Simulation summary

## TiCpCl3 adsorbed on Al-terminated γ-TiAl(110) precovered with 6.6 H per nm², 1.37 nm² cell
optB88-vdW//rev-vdW-DF2 results
remark: the same calculation in rev-vdW-DF2 missed its lab check on clean surfaces; the layer rearranges into a lower form than its reference
ΔE_ads (negative for stable adsorption): -1.94 eV

## hexagonal BN, hydrogen at an interstitial site paired with an oxygen atom occupying a nitrogen lattice site (H_i–O_N), at the measured lattice, charge +1, spin 1/2, about Cs symmetry, nucleus: N with 3 B at 1.44 to 1.46 Å, 2.16 Å from the atom with the most spin, mean of 2 alike
PBEsol on HSE06 geometries results
¹⁴N isotropic hyperfine coupling constant: 9.16 MHz
axial part b of the ¹⁴N hyperfine interaction (A∥ = a_iso + 2b): 7.10 MHz
quadrupolar coupling constant C_Q for nitrogen-14: 0.74 MHz
local spin population from Voronoi analysis: 0.131 electrons

## alpha-Al2O3, vacant oxygen site paired with a germanium atom occupying an aluminum lattice site (VO–GeAl), net spin 0 μB at charge -1 and 1 μB at charge -2
hybrid DFT (HSE06) results
remark: such values missed their lab check
structural relaxation energy of the q = -1 state from the atomic positions of the q = -2 state: 1.61 eV
structural relaxation energy of the q = -2 state from the atomic positions of the q = -1 state: 2.13 eV

## amorphous InGaO_x (In/Ga = 2/1), nearest metal to an H on metal at an O vacancy holding one H (charge +1)
LAK on r²SCAN geometries results
remark: such values missed their lab check, which had only other elements; a learned potential made the glass; some sites include a lasting rearrangement of the glass
mean absolute ¹¹⁵In NQCC (C_Q) for 10 sites occupied by In: 164 MHz
minimum magnitude of the ¹¹⁵In quadrupolar coupling constant C_Q over 10 In sites: 73 MHz
upper end of the range of ¹¹⁵In C_Q magnitudes at 10 indium sites: 287 MHz
variability (1 SD) in the magnitude of the ¹¹⁵In QCC (C_Q) across 10 In-occupied sites: 80 MHz
size of the quadrupole coupling C_Q of ¹¹⁵In, mean over the 3 sites where it's bonded to 4 O and 1 H: 245 MHz
size of the quadrupole coupling C_Q of ¹¹⁵In, mean over the 5 sites where it's bonded to 5 O and 1 H: 105 MHz

## Si, oxygen at an interstitial site paired with a substitutional zinc dopant (O_i–Zn_Si), net spin 1 μB at charge -1 and 0 μB at charge -2
DFT (r2SCAN) results
remark: the pair isn't bound at some charges; such energies were too low in their lab check
E_opt (vertical), electron photoionization to the conduction band from charge -2: 0.31 eV
E_em^vert (h⁺ capture, initial q = -2): 0.46 eV

## β-Si3N4(0001) surface with 6.0 NH2 and 6.0 NH groups per nm², adsorbed product of the step N-SiH2(NHtBu)* + NH2 → N-SiH(NH2)(NHtBu)* + H (earlier: SiH2(NHtBu)2 binds at N-H and loses NHtBu as tBuNH2), coverage 0.67 per nm²
r²SCAN on r²SCAN+rVV10 geometries results
remark: the product may have lower forms
ΔE_vac relative to the adsorbate-free surface: 0.12 eV

## hydrogenated amorphous silicon carbonitride (a-SiCN:H, 21 at.% H, Si46N32C26H28 cell), reaction Si-H + H2 → Si-H + H2 of one molecule with one Si-H bond, at one 1.49 Å bond picked as typical, with the attacked Si bonded to 1 H, 1 N and 2 C, and the leaving H to 1 Si
r²SCAN+rVV10 results
remark: the glass is a bond-switching model; this glass's gap and easiest reactions may be those of defects; an exchange, so it measures only a rearrangement of the glass
vibrational zero-point term in the reaction energy (starting from the free molecule and the gas-free glass, ending with the by-product as free gas): 0.00 eV

## wurtzite AlN in P63mc, B on Al's site next to Ge on Al's site, charge 0, spin 1/2, about C1 symmetry, nucleus: B with 4 N at 1.58 to 1.69 Å, part of the defect, 3.14 Å from the atom with the most spin
hybrid DFT (HSE06) results
remark: this charge is never the stable one; in a test radical the isotropic part was over 25% off the all-electron value
A(¹¹B) principal value (smallest in magnitude): 21.0 MHz
intermediate-magnitude principal value of the ¹¹B hyperfine tensor: 21.5 MHz
principal ¹¹B hyperfine coupling constant with the largest absolute value: 29.5 MHz
core-polarization contribution to the ¹¹B isotropic hyperfine coupling constant: -1.18 MHz

## single Ru adatom at an A step (with a square microfacet) of Os(0001)
r²SCAN+rVV10 results
remark: this method missed its lab check on metal adatoms
E_ads at the step foot (vs. free atom, negative = bound): -6.939 eV

## AlH(CH3)2* → Al(CH3)2* + H* on Rh-precovered Al/Rh-terminated RhAl(110) (15.8 Rh/nm²), 1.01 nm² cell
harmonic transition-state theory on r²SCAN+rVV10//rev-vdW-DF2 results
remark: the same calculation in rev-vdW-DF2 missed its lab check on clean surfaces' barriers
log10 of the fraction of gas-phase collisions with the surface that lead to reaction at 300 °C: 0.0

## InGaZnO4 in P2/m, W on In's site next to a vacancy of In, Ga and Zn ordered in rows, charge -1, spin 1/2, on the In site with 6 O at a mean 2.19 Å and the In site with 6 O at a mean 2.19 Å, about C1 symmetry, nucleus: Zn with 4 O at 1.96 to 2.03 Å, 3.58 Å from the atom with the most spin
r²SCAN on HSE06 geometries results
remark: sensitive to the k-mesh
⁶⁷Zn quadrupolar coupling constant C_Q: 8.05 MHz
local spin population from Voronoi analysis: 0.003 electrons

## H_i near the SiO2/Si0.75Ge0.25(110) interface, Si0.75Ge0.25 strained to Si, 0.2 Å into the Si0.75Ge0.25 from interface 1, bonded to 1 Si at charge +1, bonded to 1 Si at charge -1
DFT (r2SCAN) results
remark: one site in one model; shallow levels aren't counted; its rebonding leaves an atom further out short of a bond; its depth differs with its charge
stable charge state at the VBM of Si0.75Ge0.25: 1 e
stable charge state for the Fermi level at the Si0.75Ge0.25 conduction band minimum: -1 e

## OH-terminated m-ZrO2(-111) (4.5 bridging OH nm⁻²), surface Zr atom (bonded to 6 O, and to N of the adsorbate; 1.3 Å below the adsorbate-free surface's top heavy atom) beside intact adsorbed benzotriazole, coverage 0.75 per nm²
PBEsol ΔSCF on r²SCAN+rVV10 geometries results
remark: its lab check passed, but had no case like this; its calibration, in a metal, may not carry over; at best metastable, as a reacted form is lower; a bond of the surface opens; less sure for a transition metal in a compound
binding energy E_b of the zirconium 3d5/2 level with respect to the vacuum level of the surface without adsorbates (calibrated to one measured line): 186.00 eV

## beta-Ga2O3 in C2/m, sulfur atom occupying an oxygen lattice site (SO), on the O site with 3 Ga neighbours at a mean 1.91 Å, net spin 1 μB at charge +3 and 0 μB at charge +2
hybrid DFT (HSE06) results
remark: one charge is never the lowest (negative U)
E(+3/+2) - E_VBM: 0.55 eV
E_CBM - E(+3/+2): 3.66 eV

## the aqueous cleavage of the Sn-O bond of Sn(OH)2F-OSn(OH)3 (a cluster model of SnO2) by HF2⁻, 3 further explicit waters, etchant at 1 mol/L, a path on which the metal first binds the new group
ωB97M-V/C-PCM//B3LYP-D4 results
remark: this method missed its lab check; includes the metal's uptake of water; the metal may hold too few waters; forms with a further bridge, which can be much lower, were left out
G_rel of the product complex (25 °C, reference: infinitely separated reactants): -172.9 kJ mol⁻¹

## aqueous oxidation of the Si-H bond of SiH(CH3)2-H (a cluster model of hydrogen-rich SiC or SiCO) by H2O2, 3 further explicit waters, etchant at 1 mol/L, one-step oxidation
ωB97M-V/SMD//B3LYP-D4 results
remark: this method missed its lab check
Gibbs free energy of the reactant complex relative to the separated reactants at 25 °C: 27.8 kJ mol⁻¹
Gibbs energy of activation Δ‡G at 25 °C referenced to the separated reactants (Si–O and H–O bond making, Si–H and O–O bond breaking): 147.8 kJ mol⁻¹
G_rel of the product complex (25 °C, reference: infinitely separated reactants): -412.7 kJ mol⁻¹